Formula; System; Functional; Remark; Change in adsorption energy from the clean surface (positive if weaker) [eV]
Ru(cyclo[CCHCHCHCH]) adsorbed on Ru(0001) precovered with 3.9 N per nm²; lateral cell area: 1.02 nm²; r2SCAN+rVV10//rev-vdW-DF2; "the same calculation in rev-vdW-DF2 missed its lab check on clean surfaces; the layer rearranges into a higher form than its reference, and a lower one may exist; the search may have missed a lower arrangement of the layer; it binds differently on the clean surface"; 0.85
atomic H adsorbed on Mo(110) precovered with 1.7 (Cp) per nm²; 1.75 nm² cell; rev-vdW-DF2; "this method missed its lab check on clean surfaces; the clean surface's cell may differ in width"; 0.02
Rh(CH2CHCH2)3 adsorbed on Rh(111) precovered with 3.2 CH2CHCH2 per nm²; 1.57 nm² cell; RPBE//rev-vdW-DF2; "the same calculation in rev-vdW-DF2 missed its lab check on clean surfaces; it may split as it lands; it binds differently on the clean surface"; 0.07
cyclo[CCH2CH2CHCHCH2CH2CH] adsorbed on Ir(111) precovered with 5.0 O per nm²; 1.61 nm² cell; RPBE//rev-vdW-DF2; "the same calculation in rev-vdW-DF2 missed its lab check on clean surfaces; the clean surface's cell may differ in width"; 0.43
Al(CH3)3 adsorbed on Al/Ni-terminated NiAl(110) precovered with 7.5 CH3 per nm²; 0.94 nm² cell; rev-vdW-DF2; "this method missed its lab check on clean surfaces; it binds differently on the clean surface"; 0.32